Calculated properties

amorphous In-Ga oxide (In:Ga = 1:2), O atom (bonded to 2 In and 1 Ga; 3.47 Å from the defect) at interstitial H (charge -1; as H on metal; nearest metals Ga at 1.5 Å, Ga at 2.8 Å, Ga at 3.0 Å, Ga at 3.3 Å and In at 3.4 Å) by DFT-r2SCAN (remark: such values missed their lab check; a learned potential made the glass; usually not the lowest form at this charge) => C_Q(¹⁷O) 4.99 MHz, electric field gradient asymmetry parameter 0.30
amorphous ternary oxide containing indium and gallium in a mole ratio of 1 to 5, In atom (with a share of the trapped electrons; neighbours O at 2.11, 2.19, 2.24 and 2.30 Å; nearest metal Ga at 2.62 Å; 3.51 Å from the defect) at an O vacancy holding one H (charge -1; as H on metal; the missing O was bonded to 3 Ga; nearest metals Ga at 1.9 Å, Ga at 2.1 Å, Ga at 2.2 Å, Ga at 3.2 Å and Ga at 3.3 Å) by HSE06 on r2SCAN geometries (remark: such values missed their lab check, which had only other elements; a learned potential made the glass; metals trap two of the electrons, and in HSE06 such forms are almost never as stable as charge +1) => ¹¹⁵In C_Q 362 MHz, electric field gradient asymmetry parameter 0.36
hexagonal La2O3 [P-3m1], Zn_{La} center, charge 0, spin 1/2, about Cs symmetry, nucleus: Zn with 4 O at 2.00 to 2.11 Å, part of the defect, 3.33 Å from the atom with the most spin by PBEsol on HSE06 geometries (remark: a lower, rearranged state exists) => ⁶⁷Zn electric quadrupole coupling e²qQ/h 23.0 MHz, ∫(ρ↑ − ρ↓) dV over the atom's Voronoi cell -0.002 electrons
reaction H2* + Cl* → HCl* + H* on Si-terminated IrSi(011) (axes b < a < c) precovered with 8.9 Cl per nm², cell cross-section 1.57 nm^2 by r2SCAN+rVV10//rev-vdW-DF2 (remark: the same calculation in rev-vdW-DF2 missed its lab check on clean surfaces' barriers; it binds differently on the clean surface) => ΔΔE_TS (covered − clean, each vs. gas phase) 0.71 eV
Pca2_1 Hf0.5Zr0.5O2 (101) slab in vacuum (6 cation layers), polar axis [001], Hf planes alternating with Zr planes, adsorbed F⁻ (positive face) and F on O sites (negative face), each at a coverage of 1 per 37 Å² by r2SCAN on r2SCAN+rVV10 geometries (remark: not checked against measurements; the bare film is only metastable) => ΔE_rxn per surface charge pair for bare slab + HF → modified slab + H2O -3.826 eV
dissociation of adsorbed N2H4 into adsorbed NH2NH and H on F-precovered Ir(211) (12.8 F atoms per nm²), cell cross-section 1.09 nm^2 by harmonic transition-state theory on rev-vdW-DF2 (remark: this method missed its lab check on clean surfaces' barriers; any barrier to entering the layer is left out) => log10 of the probability of reaction per impinging gas molecule at 300 °C, provided the layer does not block it 0.0
reaction Rh(acac)(cod)* → Rh(cyclo[CH2CH2CHCHCH2CHCHCH])(acac)* + H* on Rh(211) precovered with 5.6 Al per nm², 1.78 nm² cell, acac: acetylacetonate, cod: 1,5-cyclooctadiene by rev-vdW-DF2 (remark: this method missed its lab check on clean surfaces' barriers; it may split as it lands) => reaction barrier measured from the adsorbed reactant 1.24 eV
monoclinic HfO2, (Al_{Hf} + V_{O}) complex, at the O site with 3 Hf neighbors (average distance 2.08 Å), spin moment 1 μB in the 0 charge state and 0 μB in the -1 charge state, with the -1 charge state in a metastable structure by DFT-HSE06 => E(0/-) - E_VBM 4.85 eV, E_CBM - E(0/-) 0.87 eV
amorphous multicomponent oxide with In, Ga and Zn cations in a mole ratio of 2:1:2, Zn atom (bonded to 4 O at 1.95 to 2.07 Å), defect-free, melt-quenched sample 6 by LAK on r2SCAN geometries (remark: such values missed their lab check; a learned potential made the glass) => ⁶⁷Zn quadrupolar coupling constant C_Q 13.8 MHz
α-cristobalite SiO2(101) at a hydroxyl coverage of 4.9 nm⁻² (one OH per silanol Si), reaction Al-O-H* + GaMe3 → Al-O-GaMe2* + CH4 (next cycle's ligand exchange; following O-H* + AlMe3 → O-AlMe2* + CH4 and then O-AlMe2* + H2O → O-AlMe(OH)* + CH4 and then O-AlMe(OH)* + H2O → O-Al(OH)2* + CH4; the grafted Al is bonded to one O and one OH of the surface), slab area 1.63 nm² per cell by r2SCAN+rVV10 (remark: the reference surface relaxed to a lower form; the starting fragment isn't quite the equation's) => new Ga-O bond length in the product 2.06 Å
amorphous ternary oxide containing gallium and zinc in a mole ratio of 1 to 2, H atom (neighbours Ga at 1.64 Å (which has 4 O), Zn at 1.73 Å (4 O); nearest O at 2.48 and 2.54 Å) at an O vacancy with one H 2.9 Å away (charge 0; as H on metal; the missing O was bonded to 1 Ga and 3 Zn; the metals nearest to the vacant site are Zn at 1.7 Å, Zn at 1.9 Å, Ga at 3.4 Å, Zn at 3.4 Å and Ga at 3.6 Å) by DFT-r2SCAN (remark: a learned potential made the glass; this form is never the stable one in HSE06) => s-like net spin within the atom's PAW radius 0.003 electrons
gas-phase insertion MoH2(EtCp)2 + SiH2 → MoH(EtCp)2(SiH3) by PBE0-D3(BJ)//ωB97X-D3(BJ) (remark: the same calculation in ωB97M-V missed its lab check on activation energies) => H(TS) − ΣH(isolated starting reactants) at 298 K for step 2 of 2 on the singlet path -111.4 kJ mol⁻¹
near-interfacial As DB site (backed by one In and two Ga) with hydrogen added to it in the Al2O3/In0.5Ga0.5As(110) heterostructure, d = 0.6 Å into In0.5Ga0.5As, measured from interface 1 (Al2O3 on the upper (110) face of In0.5Ga0.5As) by HISS (remark: one site in one model; shallow levels aren't counted; a lower structure may be missing; includes a wider rearrangement of the stack) => stable defect charge at E_F − E_V = 0, with E_V that of In0.5Ga0.5As 2 e, stable charge state for the Fermi level at the In0.5Ga0.5As conduction band minimum 0.00 e
aqueous-phase scission of the Si-C linkage by NH2O⁻ in the Si(OH)2F-CH3 cluster representing an organosilicate low-κ dielectric, with 3 extra explicit water molecules and 1 M etchant, via an associative route by PBE0-D3(BJ)/SMD//B3LYP-D4 (remark: this method missed its lab check) => Gibbs free energy of the reactant complex relative to the separated reactants at 25 °C -31.9 kJ mol⁻¹, activation free energy from the separated reactants to the first transition state (Si–O bond formation) at 25 °C 14.3 kJ mol⁻¹, G(first intermediate, adduct) − G(separated reactants) at 25 °C -6.2 kJ mol⁻¹, free energy of the second transition state (Si–O bond formation and hydrogen transfer) with respect to the isolated reactants at 25 °C 76.5 kJ mol⁻¹, ΔG of the second intermediate vs. separated reactants (adduct, 25 °C) 65.4 kJ mol⁻¹, relative free energy of the third TS with respect to the separated reactants, Si-C scission and H transfer at 25 °C 118.7 kJ mol⁻¹
β-Ga2O3, Co_{Ga} center, at the 4i position with 6 O nearest neighbours at 2.00 Å on average by DD-RSH-CAM (remark: this charge state isn't settled) => nearest-neighbour Co–O distance, charge state +1 1.90 Å, displacement of Co from the lattice site in charge state +1 0.12 Å, nearest-neighbour Co–O distance, charge state 0 1.93 Å, displacement of Co from the lattice site in charge state 0 0.02 Å, nearest-neighbour Co–O distance, charge state -1 2.02 Å, displacement of Co from the lattice site in charge state -1 0.01 Å
N2O* dissociation to NO* + N* on CO/Mo(110) with 10.7 CO species/nm², cell cross-section 1.12 nm^2 by rev-vdW-DF2 (remark: not checked against measurements; an adsorbed state may be short-lived) => ΔE of reaction with adsorbates at infinite separation -1.42 eV
amorphous In-Ga-Zn oxide (In:Ga:Zn = 3:1:1), In atom (bonded to 5 O; 3.46 Å from the defect) at interstitial H (charge -1; as H on metal; nearest metals In at 1.8 Å, In at 2.3 Å, In at 2.7 Å, In at 3.0 Å and Ga at 3.2 Å) by LAK on r2SCAN geometries (remark: such values missed their lab check, which had only other elements; a learned potential made the glass; usually not the lowest form at this charge) => ¹¹⁵In C_Q -332 MHz
the reactant complex of the gas-phase ligand exchange HfH3I + SiH4 → HfH4 + SiH3I, singlet by PW6B95-D3(BJ)//ωB97X-D3(BJ) (remark: not checked against measurements) => enthalpy relative to the separated reactants at 298 K -39.5 kJ mol⁻¹
an extra Co atom in amorphous ZrO2, charge +2, mean over cells by r2SCAN+rVV10 on r2SCAN geometries (remark: not checked against measurements; a learned potential made the glass; a lower path may be missing) => E_m (10 Å, from lowest-energy site) 2.93 eV
amorphous ternary oxide containing indium and zinc in a mole ratio of 5 to 1, In atom (bonded to 6 O; 3.78 Å from the defect) at an O vacancy (charge 0; the missing O was bonded to 4 In; nearest metals In at 1.9 Å, In at 1.9 Å, In at 2.3 Å, In at 2.4 Å and In at 3.8 Å) by DFT-r2SCAN (remark: not checked against measurements; a learned potential made the glass; it may ionize in a larger cell; with the core hole its sign may differ) => ΔE_B(In 1s, initial state) with respect to the pristine-film In average -0.37 eV, initial-state In 1s core-level binding energy shift relative to the same atom in the defect-free structure 0.13 eV
amorphous multicomponent oxide with In, Ga and Zn cations in a mole ratio of 1:3:6, Ga atom (bonded to 5 O; 2.37 Å from the defect) at interstitial H (charge +1; as a hydroxyl; nearest metals Ga at 2.4 Å, Ga at 2.5 Å, Zn at 2.6 Å, Zn at 2.7 Å and Ga at 2.9 Å) by LAK on r2SCAN geometries (remark: such values missed their lab check; a learned potential made the glass) => ⁷¹Ga quadrupole coupling constant (C_Q) -15.3 MHz
alpha-quartz GeO2 [P3121], P on Ge's site next to a vacancy of Ge, charge -3, atom: P with 4 O at 1.47 to 1.60 Å, part of the defect by r2SCAN ΔSCF (remark: such values missed their lab check, which had only other elements) => P 2p XPS chemical shift vs. P on the Ge site (q = +1) -3.62 eV, P 2p initial-state CLS vs. P_Ge (q = +1) -3.67 eV, final-state contribution to the P 2p core-level shift relative to P on the Ge site in charge state +1 0.05 eV
amorphous In-Ga-Zn oxide (In:Ga:Zn = 2:3:1), Ga atom (bonded to 4 O at 1.83 to 1.86 Å) (the higher in coupling of 2 such), defect-free, quenched sample 5 by LAK on r2SCAN geometries (remark: such values missed their lab check; a learned potential made the glass) => ⁷¹Ga quadrupole coupling constant (C_Q) -9.0 MHz
amorphous ternary oxide containing indium and gallium in a mole ratio of 1 to 1, O atom (bonded to 1 In and 2 Ga; 2.77 Å from the defect) at interstitial H (charge -1; as H on metal; nearest metals Ga at 1.6 Å, In at 2.0 Å, Ga at 2.7 Å, In at 2.7 Å and Ga at 3.3 Å) by DFT-r2SCAN (remark: not checked against measurements; a learned potential made the glass; usually not the lowest form at this charge; without the cell's charged background, about 0.2 eV higher per unit of positive charge; with the core hole its sign may differ) => ΔE_B(O 1s, initial state) with respect to the pristine-film O average 0.13 eV, initial-state O 1s core-level binding energy shift relative to the same atom in the defect-free structure -0.03 eV
antipolar orthorhombic Pbca ZrO2 with a lanthanum cation fraction of 6.25% and a compensating oxygen-vacancy concentration of 1.56% of O sites, lattice-matched to the polar phase's (111) plane under +1% biaxial strain, own minimum-energy orientation, cation disorder from a single Zr30La2O63 SQS by HSE06 on r2SCAN+rVV10 geometries (remark: not checked against measurements) => HOMO offset relative to the polar Pca2_1 film, with levels aligned at the anions -0.07 eV, E_CBM − E_CBM(polar Pca21 film), aligned at the anions 0.12 eV
amorphous Al2O3 film on amorphous In3GaZn2O8, In atom (bonded to 4 O at 2.09 to 2.15 Å and 1 F at 2.24 Å; bonded to the added F; 0.7 Å into the amorphous Al2O3 from the interface) at an O vacancy with added F (charge +1; 1.2 Å into the amorphous In3GaZn2O8 from the interface) in a stack by PBEsol ΔSCF on HSE06 geometries (remark: atoms' shifts narrowly missed their lab check; one small model of the interface; includes this model's interface dipole) => In 3d BE shift (reference: mean peak position inside the amorphous In3GaZn2O8, defect absent) 1.05 eV, initial-state component of the In 3d binding-energy shift, referenced to the average peak position inside the pristine a-In3GaZn2O8 0.72 eV, final-state contribution to the In 3d core-level shift relative to the mean line inside defect-free amorphous In3GaZn2O8 0.33 eV
europium-doped HfO2 in the polar Pca2_1 phase, Eu on 18.8% of cation sites with compensating V_O on 4.69% of O sites, stress-free, Hf26Eu6O61 SQS supercell, one configuration by r2SCAN+rVV10 (remark: not checked against measurements; the polar phase is strongly distorted; a more distorted form of the stress-free polar phase is lower) => lattice parameter a 5.233 Å, b-axis lattice parameter 5.128 Å, lattice parameter c 5.154 Å
Si2N2O, recoil event initiated on the nitrogen sublattice, sinoite structure, axes c < b < a, PKA bonded to 3 Si, 200-atom supercell, 0 K, recoil about 3° off [100] and 59° from the nearest bond direction, impact parameter 1.1 Å to the O atom 2.5 Å ahead, single trajectory at 18.8 eV PKA energy by r2SCAN molecular dynamics => recoil atom kinetic energy after 2.8 fs 17.18 eV, recoil atom kinetic energy after 3.5 fs 16.42 eV, recoil atom kinetic energy after 5.65 fs 14.04 eV, recoil atom kinetic energy after 7.96 fs 11.70 eV, recoil atom kinetic energy after 12.26 fs 7.52 eV, recoil atom kinetic energy after 17.54 fs 5.01 eV
gas-phase protolysis Pt(CH3)2(cod) + HBr → Pt(CH3)(cod)Br + CH4, cod: 1,5-cyclooctadiene by transition-state theory with Eckart tunneling on ωB97M-V//ωB97X-D3(BJ) (remark: this method missed its lab check on rates) => common logarithm of the limiting high-pressure reaction probability per collision at 100 °C -8.6, common logarithm of the limiting high-pressure reaction probability per collision at 200 °C -7.8, common logarithm of the limiting high-pressure reaction probability per collision at 300 °C -7.2, common logarithm of the limiting high-pressure reaction probability per collision at 400 °C -6.8
zincblende SiGe [F-43m], (Sn_{Ge} + V_{Si}) complex, ordered alloy, lowest-energy configuration for each charge state by DFT-r2SCAN (remark: the spin is unsure; not checked against measurements) => lowest principal value of the force dipole tensor at defect charge q = 0 (positive when it dilates the crystal) -16.0 eV, intermediate principal elastic dipole component, charge 0 (sign convention: positive = expansive) -0.1 eV, highest principal component of the elastic dipole tensor, P_max (charge state 0, positive for expansion of the host) -0.1 eV
hydroxylated MgO(111), with 13.1 bridging OH per nm², Ti atom (in Cl3Ti; bonded to 3 Cl, and to 3 O of the surface) of the adsorbed product of the step O-H* + TiCl4 → O-TiCl3* + HCl, coverage 1.09 per nm² by PBEsol ΔSCF on r2SCAN+rVV10 geometries (remark: its lab check passed, but had no case like this; its calibration, in a metal, may not carry over; the product may have lower forms; less sure, as electrons probably drifted into a level that the hole pulls down; less sure for a transition metal in a compound) => BE(Ti 2p3/2) relative to E_vac of the surface prior to adsorption (single-line experimental calibration) 459.99 eV
TaN [P-6m2], interstitial Re by PBEsol on r2SCAN geometries (remark: not checked against measurements) => E_sol(Re) vs. bulk Re 13.77 eV